Computed values

formula; symmetry; functional; remark; result
Amm2 BaTiO3(010) on P42/mnm SnO2(100); -; r²SCAN+rVV10 with HSE06 band edges; -; "valence band offset E_v(BaTiO3) − E_v(SnO2) 0.511 eV; conduction band offset E_c(BaTiO3) − E_c(SnO2) 1.17 eV"
Ta3N5(001) covered by Sr2B2O5(101); -; r²SCAN+rVV10 with HSE06 band edges; -; "valence band offset E_v(Sr2B2O5) − E_v(Ta3N5) -2.34 eV; conduction band offset E_c(Sr2B2O5) − E_c(Ta3N5) 1.59 eV"
cubic ordered Cd0.125Zn0.875Se; F-43m; derived from HSE06 and from an estimate of the branch point (r²SCAN); -; shifted CNL position E_CNL − E_V 1.522 eV
Fm-3m Co2MnGe(111) on P-3m1 Pd3P2S8(0001); -; r²SCAN+rVV10; this method failed a lab check: work of separation; W_sep 2.34 J m⁻²
Fm-3m VN(100) on Immm CsS(011), fit 2; -; r²SCAN+rVV10; -; "smallest cross-interface atomic separation 3.02 Å; dipole potential step across the interface 1.57 eV"
InGaAs2(110) covered by Ag; -; r²SCAN with HSE06 band edges; "this method failed a lab check: a barrier's change between two contacts on one III–V crystal; this method failed a lab check: a barrier's change between two nitrides or other such compounds on Si or Ge"; "electron barrier height 0.173 eV; hole barrier height 0.346 eV"
R-3c Ga2O3(01-12) on Pcca BiGaO3(001); -; r²SCAN+rVV10; -; "W_sep 1.53 J m⁻²; smallest cross-interface atomic separation 1.82 Å; dipole potential step across the interface -1.62 eV"
Pm-3m TlCl(100) on I-42d CuBSe2(101); -; r²SCAN+rVV10; -; "W_sep 0.526 J m⁻²; smallest cross-interface atomic separation 2.23 Å; dipole potential step across the interface -0.796 eV"
R32 Ni3S2(10-11) on Fd-3m ZnAl2O4(100); -; r²SCAN+rVV10; -; "smallest cross-interface atomic separation 1.90 Å; dipole potential step across the interface -0.836 eV"
R-3c AlF3(10-11) on R-3c Ga2O3(0001); -; r²SCAN+rVV10; -; "W_sep 1.15 J m⁻²; smallest cross-interface atomic separation 1.82 Å; dipole potential step across the interface 3.59 eV"
junction between AlAsSb (93.75% Sb) and InAs grown on GaSb(001); -; HSE06 + spin-orbit coupling; -; "conduction band offset E_c(InAs) − E_c(AlAs0.0625Sb0.9375) -1.40 eV; valence band offset E_v(AlAs0.0625Sb0.9375) − E_v(InAs) 0.164 eV; computed E_g(AlAs0.0625Sb0.9375) 1.50 eV; computed E_g(InAs) 0.263 eV"
film of KYS2(10-14) on tetragonal BaTiO3(210); -; r²SCAN+rVV10; -; "W_sep 1.40 J m⁻²; smallest cross-interface atomic separation 2.26 Å; dipole potential step across the interface -0.0361 eV"